Computed values

* Heusler LiPd2Ge in Fm-3m: revPBE+D3 formation energy per atom -0.7 eV per atom
* CsCl-type TlBr in Pm-3m: r2SCAN formation energy per atom -1.0 eV per atom [experimental value: formation enthalpy = -41.9 kcal/mol (298 K)]